In-Zn-O in the amorphous phase (In:Zn at. ratio 1:2), O atom (bonded to 3 In and 1 Zn; 3.93 Å from the defect) at an O vacancy holding two H (charge +2; as one H on metal and a hydroxyl; the missing O was bonded to 1 In and 3 Zn; nearest metals Zn at 1.9 Å, Zn at 2.0 Å, In at 2.2 Å, Zn at 2.2 Å and Zn at 2.8 Å); HSE06 on r2SCAN geometries (remark: such values missed their lab check; a learned potential made the glass; the sign means little, as η is near 1); ¹⁷O quadrupolar coupling constant C_Q: 2.76 MHz
amorphous multicomponent oxide with In, Ga and Zn cations in a mole ratio of 3:2:1, O atom (bonded to 1 In, 1 Ga and 1 Zn; 3.05 Å from the defect) at an O vacancy holding two H (charge +2; as one H on metal and a hydroxyl; the missing O was bonded to 2 In, 1 Ga and 1 Zn; nearest metals Zn at 1.8 Å, Ga at 1.9 Å, In at 2.8 Å, In at 2.8 Å and In at 3.2 Å); HSE06 on r2SCAN geometries (remark: such values missed their lab check; a learned potential made the glass); ¹⁷O quadrupolar coupling constant C_Q: 5.92 MHz
amorphous form of Ga2O3, O atom (bonded to 3 Ga; 2.85 Å from the defect) at interstitial H (charge -1; as a hydroxyl; nearest metals Ga at 2.5 Å, Ga at 2.6 Å, Ga at 2.9 Å, Ga at 3.2 Å and Ga at 3.2 Å); HSE06 on r2SCAN geometries (remark: such values missed their lab check; a learned potential made the glass; it may ionize in a larger cell; metals trap two of the electrons); ¹⁷O quadrupolar coupling constant C_Q: 5.01 MHz
amorphous In-Ga-Zn oxide (In:Ga:Zn = 1:1:2), O atom (bonded to 2 Ga and 1 Zn; 3.48 Å from the defect) at interstitial H (charge -1; as a hydroxyl; nearest metals Ga at 2.3 Å, Zn at 2.4 Å, In at 3.0 Å, Ga at 3.1 Å and In at 3.1 Å); LAK on r2SCAN geometries (remark: such values missed their lab check; a learned potential made the glass; it may ionize in a larger cell; metals trap two of the electrons, and in HSE06 such forms are almost never as stable as charge +1); ¹⁷O quadrupolar coupling constant C_Q: 4.32 MHz
In-Ga-O in the amorphous phase (In:Ga at. ratio 1:1), O atom (bonded to 2 In and 1 Ga at 1.86 to 2.16 Å), non-defective cell, melt-quench realization 8; r2SCAN with semicore states (remark: such values missed their lab check; a learned potential made the glass); ¹⁷O quadrupolar coupling constant C_Q: 4.54 MHz
amorphous Ga-Zn oxide (Ga:Zn = 1:2), O atom (bonded to 1 Ga and 2 Zn; 2.54 Å from the defect) at an O vacancy holding two H (charge 0; as two H on metals; the missing O was bonded to 1 Ga and 3 Zn; nearest metals Ga at 1.7 Å, Zn at 2.2 Å, Zn at 2.4 Å, Zn at 2.5 Å and Zn at 3.3 Å); LAK on r2SCAN geometries (remark: such values missed their lab check; a learned potential made the glass; includes a lasting rearrangement of the glass); ¹⁷O quadrupolar coupling constant C_Q: 4.41 MHz
In-Ga-O in the amorphous phase (In:Ga at. ratio 1:5), O atom (bonded to 1 In and 2 Ga; 2.07 Å from the defect) at an O vacancy (charge +2; the missing O was bonded to 4 Ga; nearest metals Ga at 2.1 Å, Ga at 2.3 Å, Ga at 2.4 Å, Ga at 2.7 Å and Ga at 3.1 Å); LAK on r2SCAN geometries (remark: such values missed their lab check; a learned potential made the glass; includes a lasting rearrangement of the glass); ¹⁷O quadrupolar coupling constant C_Q: 4.96 MHz
In-Zn-O in the amorphous phase (In:Zn at. ratio 5:1), O atom (bonded to 3 In and 1 Zn; 2.79 Å from the defect) at an O vacancy holding one H (charge +1; as H on metal; the missing O was bonded to 4 In; nearest metals In at 2.1 Å, In at 2.2 Å, In at 2.2 Å, In at 2.4 Å and In at 3.8 Å); HSE06 on r2SCAN geometries (remark: such values missed their lab check; a learned potential made the glass; includes a lasting rearrangement of the glass); ¹⁷O quadrupolar coupling constant C_Q: 3.07 MHz
amorphous In-Ga-Zn oxide (In:Ga:Zn = 3:1:2), O atom (bonded to 3 In and 1 Zn; 3.24 Å from the defect) at an O vacancy with one H 2.0 Å away (charge -1; as H on metal; the missing O was bonded to 3 In; the metals nearest to the vacant site are In at 1.7 Å, In at 1.7 Å, In at 2.2 Å, Ga at 3.6 Å and Ga at 3.6 Å); HSE06 on r2SCAN geometries (remark: such values missed their lab check; a learned potential made the glass; metals trap two of the electrons, and in HSE06 such forms are almost never as stable as charge +1); ¹⁷O quadrupolar coupling constant C_Q: 1.85 MHz
In-Ga-O in the amorphous phase (In:Ga at. ratio 2:1), O atom (bonded to 3 In and 1 Ga; 3.02 Å from the defect) at an O vacancy holding one H (charge +1; as H on metal; the missing O was bonded to 3 In and 1 Ga; nearest metals In at 2.2 Å, In at 2.2 Å, In at 2.2 Å, Ga at 2.3 Å and Ga at 4.0 Å); HSE06 on r2SCAN geometries (remark: such values missed their lab check; a learned potential made the glass); ¹⁷O quadrupolar coupling constant C_Q: -2.16 MHz
In-Zn-O in the amorphous phase (In:Zn at. ratio 1:5), O atom (bonded to 2 In and 2 Zn; 2.32 Å from the defect) at interstitial H (charge -1; as a hydroxyl; nearest metals Zn at 2.3 Å, Zn at 2.3 Å, Zn at 2.6 Å, In at 2.6 Å and In at 2.6 Å); DFT (r2SCAN) (remark: such values missed their lab check; a learned potential made the glass; metals trap two of the electrons, and in HSE06 such forms are almost never as stable as charge +1); ¹⁷O quadrupolar coupling constant C_Q: 2.23 MHz; η_Q: 0.64
amorphous multicomponent oxide with In, Ga and Zn cations in a mole ratio of 1:3:2, O atom (bonded to 1 In and 2 Zn; 3.95 Å from the defect) at an O vacancy (charge 0; the missing O was bonded to 2 In, 1 Ga and 1 Zn; nearest metals In at 1.8 Å, Zn at 1.9 Å, In at 2.3 Å, Zn at 3.2 Å and Ga at 3.2 Å); LAK on r2SCAN geometries (remark: such values missed their lab check; a learned potential made the glass; includes a lasting rearrangement of the glass); ¹⁷O quadrupolar coupling constant C_Q: 5.40 MHz
low-density amorphous InGaZnO4 (4.75 g/cm³), O atom (bonded to 2 In and 1 Ga; 3.85 Å from the defect) at an O vacancy with one H 4.1 Å away (charge +1; as H on metal; the missing O was bonded to 2 Ga and 1 Zn; the metals nearest to the vacant site are Zn at 2.0 Å, Ga at 2.5 Å, Ga at 3.3 Å, In at 3.6 Å and In at 3.7 Å); HSE06 on r2SCAN geometries (remark: such values missed their lab check; a learned potential made the glass; includes a lasting rearrangement of the glass); ¹⁷O quadrupolar coupling constant C_Q: 4.79 MHz
In-Ga-O in the amorphous phase (In:Ga at. ratio 3:1), O atom (bonded to 2 In and 1 Ga; 2.25 Å from the defect) at an O vacancy holding one H (charge -1; as H on metal; the missing O was bonded to 3 In and 1 Ga; nearest metals In at 1.9 Å, In at 2.0 Å, Ga at 2.1 Å, In at 2.7 Å and Ga at 3.7 Å); DFT (r2SCAN) (remark: such values missed their lab check; a learned potential made the glass; it may ionize in a larger cell; metals trap two of the electrons, and in HSE06 such forms are almost never as stable as charge +1); ¹⁷O quadrupolar coupling constant C_Q: 6.12 MHz; η_Q: 0.30
amorphous In-Ga-Zn oxide (In:Ga:Zn = 5:1:3), O atom (bonded to 2 In, 1 Ga and 1 Zn; 3.10 Å from the defect) at an O vacancy with one H 3.8 Å away (charge -1; as H on metal; the missing O was bonded to 1 Ga and 2 Zn; the metals nearest to the vacant site are In at 1.6 Å, In at 1.8 Å, Zn at 1.9 Å, Zn at 3.5 Å and In at 3.6 Å); DFT (r2SCAN) (remark: such values missed their lab check; a learned potential made the glass; it may ionize in a larger cell; metals trap two of the electrons, and in HSE06 such forms are almost never as stable as charge +1); ¹⁷O quadrupolar coupling constant C_Q: 1.95 MHz; η_Q: 0.50
Ga-Zn-O in the amorphous phase (Ga:Zn at. ratio 1:1), O atom (bonded to 2 Ga and 2 Zn; 2.74 Å from the defect) at an O vacancy holding two H (charge 0; as two H on metals; the missing O was bonded to 2 Ga and 1 Zn; nearest metals Ga at 1.8 Å, Ga at 2.1 Å, Zn at 2.1 Å, Ga at 3.5 Å and Zn at 3.7 Å); DFT (r2SCAN) (remark: such values missed their lab check; a learned potential made the glass); ¹⁷O quadrupolar coupling constant C_Q: 2.63 MHz; η_Q: 0.15
amorphous In-Zn oxide (In:Zn = 1:1), O atom (bonded to 1 In and 3 Zn; 2.77 Å from the defect) at interstitial H (charge -1; as H on metal; nearest metals In at 1.8 Å, In at 1.9 Å, Zn at 2.9 Å, Zn at 3.0 Å and Zn at 3.2 Å); HSE06 on r2SCAN geometries (remark: such values missed their lab check; a learned potential made the glass; usually not the lowest form at this charge); ¹⁷O quadrupolar coupling constant C_Q: 2.29 MHz
Ga-Zn-O in the amorphous phase (Ga:Zn at. ratio 2:1), O atom (bonded to 2 Ga and 1 Zn at 1.83 to 1.89 Å), non-defective cell, melt-quench realization 5; LAK on r2SCAN geometries (remark: such values missed their lab check; a learned potential made the glass); ¹⁷O quadrupolar coupling constant C_Q: 5.56 MHz
Ga-Zn-O in the amorphous phase (Ga:Zn at. ratio 1:5), O atom (bonded to 1 Ga and 3 Zn; 3.14 Å from the defect) at an O vacancy (charge 0; the missing O was bonded to 4 Zn; nearest metals Zn at 1.6 Å, Zn at 1.7 Å, Zn at 1.9 Å, Zn at 2.4 Å and Zn at 3.1 Å); HSE06 on r2SCAN geometries (remark: such values missed their lab check; a learned potential made the glass); ¹⁷O quadrupolar coupling constant C_Q: 2.73 MHz
amorphous multicomponent oxide with In, Ga and Zn cations in a mole ratio of 2:1:3, O atom (bonded to 1 In, 1 Ga and 1 Zn; 2.91 Å from the defect) at an O vacancy holding one H (charge +1; as H on metal; the missing O was bonded to 2 In and 1 Ga; nearest metals In at 2.1 Å, In at 2.3 Å, Ga at 2.7 Å, Zn at 3.0 Å and Ga at 3.2 Å); LAK on r2SCAN geometries (remark: such values missed their lab check; a learned potential made the glass; includes a lasting rearrangement of the glass); ¹⁷O quadrupolar coupling constant C_Q: 5.11 MHz
In-Ga-O in the amorphous phase (In:Ga at. ratio 1:2), O atom (bonded to 2 In and 1 Ga; 3.93 Å from the defect) at interstitial H (charge +1; as a hydroxyl; nearest metals Ga at 2.4 Å, In at 2.6 Å, Ga at 3.1 Å, Ga at 3.2 Å and In at 3.2 Å); HSE06 on r2SCAN geometries (remark: such values missed their lab check; a learned potential made the glass; includes a lasting rearrangement of the glass); ¹⁷O quadrupolar coupling constant C_Q: 7.03 MHz
amorphous In-Ga-Zn oxide (In:Ga:Zn = 1:4:1), O atom (bonded to 3 Ga at 1.81 to 1.95 Å), defect-free, quenched sample 7; LAK on r2SCAN geometries (remark: such values missed their lab check; a learned potential made the glass); ¹⁷O quadrupolar coupling constant C_Q: 5.68 MHz
amorphous multicomponent oxide with In, Ga and Zn cations in a mole ratio of 1:3:6, O atom (bonded to 2 Ga and 1 Zn at 1.85 to 2.13 Å), non-defective cell, melt-quench realization 5; LAK on r2SCAN geometries (remark: such values missed their lab check; a learned potential made the glass); ¹⁷O quadrupolar coupling constant C_Q: 4.50 MHz
amorphous In-Ga-Zn oxide (In:Ga:Zn = 3:1:1), O atom (bonded to 1 In and 2 Ga at 1.84 to 2.10 Å), defect-free, quenched sample 5; LAK on r2SCAN geometries (remark: such values missed their lab check; a learned potential made the glass); ¹⁷O quadrupolar coupling constant C_Q: 5.35 MHz